Calculated properties

formula & space group & system & theory & result \\
\hline
SrAg2Ge2 & I4/mmm & neutral Ag-on-Sr antisite, 25-atom cell, from the pure elements & PBEsol & energy of formation 3.6 eV \\
CdI2-type H$_{2}$O$_{2}$Zn & - & - & PBEsol+D3(BJ)+U & theoretical minimum direct energy gap 3.258 eV \\